* half-Heusler DyPdBi: r2SCAN meta-GGA hydrostatic bulk modulus 88.1 GPa
* orthorhombic FeNi2Cu intermetallic (Pmmm): r2SCAN meta-GGA site moments (Fe) 3.09 μB, site moments (Ni) 0.68 μB, site moments (Cu) 0.03 μB